## 10H-silicon carbide (P3m1, No. 156), +1% [0001] uniaxial strain
PBEsol results
average transverse strain: -0.091 %

## WC-type niobium nitride (P-6m2, No. 187), -0.5% [0001] uniaxial strain
LDA results
average transverse strain: 0.093 %

## tetragonal HfZr2TiO8 (P-42m, No. 111), +0.75% [001] uniaxial strain
PBEsol results
average transverse strain: -0.201 %

## rhombohedral ordered Mg0.25Zn0.75O (R3m, No. 160), +3% [1-100] uniaxial strain
PBEsol results
average transverse strain: -1.081 %

## h-scandium nitride (P63/mmc, No. 194), -1% [0001] uniaxial strain
PBEsol results
average transverse strain: 0.231 %

## trigonal ordered MgS0.875Se0.125 (P3m1, No. 156), +1% [1-100] uniaxial strain
PBE results
average transverse strain: -0.334 %

## FeVN2Cl2 (P-6m2), -2% uniaxial strain along [1-100]
rev-vdW-DF2 results
average transverse strain: 0.547 %

## chalcopyrite CuAlS2 (I-42d), -2% uniaxial strain along [001]
PBE results
average transverse strain: 0.788 %

## hexagonal HfOs2 (P63/mmc, No. 194), +1.5% [11-20] uniaxial strain
r2SCAN results
average transverse strain: -0.481 %

## tetragonal ordered Zr0.5Ti0.5O2 (I-4m2, No. 119), +1.5% [001] uniaxial strain
PBE results
average transverse strain: -0.480 %

## hexagonal ordered Ta0.5Nb0.5N (P-6, No. 174), +3% [0001] uniaxial strain
PBEsol results
average transverse strain: -0.677 %

## trigonal GeBi3SbTe7 (P3m1, No. 156), +2.4% [11-20] uniaxial strain
rev-vdW-DF2 results
average transverse strain: -0.773 %

## tetragonal BaMnSb2 (I4/mmm, No. 139), -0.75% [110] uniaxial strain
r2SCAN results
average transverse strain: 0.216 %

## rhombohedral Ti2CN (R-3m, No. 166), +1.2% [1-100] uniaxial strain
PBE results
average transverse strain: -0.247 %

## beta-copper(I) tetraiodomercurate(II), -2.4% [110] uniaxial strain
PBE results
average transverse strain: 0.643 %

## tetragonal Al3As2Sb (I-4m2, No. 119), -1.5% [001] uniaxial strain
r2SCAN results
average transverse strain: 0.492 %